Computed values

compound, space group, system, theory, result
rhombohedral BiAlO3, -, biaxially strained by +1% in the (0001) plane, DFT (PBEsol), lattice strain Δd/d0 of the (0001) planes -0.446 %
HfZrSi2O8, "I-4, no. 82", [001] axis strained uniaxially by +2%, PET-MAD-S 1.6 (machine-learned potential), cell volume per atom 10 Å³ per atom
2H-Ge, -, [11-20] axis strained uniaxially by +3%, Tersoff (force field), lowest zone-center optical phonon frequency (negative if imaginary) 107.2 cm⁻¹
ordered AlSe0.5S0.5, "Cm, no. 8", -, PBE+D3(BJ), average distance from the Al site to its 4 nearest neighbors 2.430 Å
GaN5O14, "I-4, no. 82", -, r2SCAN+D3(BJ), computed bandgap 2.0 eV
Nb2Ta3Ru3, "R-3m, no. 166", -, PET-OMat-S (machine-learned potential), cell volume per atom 17 Å³ per atom
InGa2N3, R3, -, DFT (PBE), cell volume per atom 13 Å³ per atom
NbTi2MoC4, "Cmm2, no. 35", -, DFT (PBE), formation enthalpy -0.1 eV per atom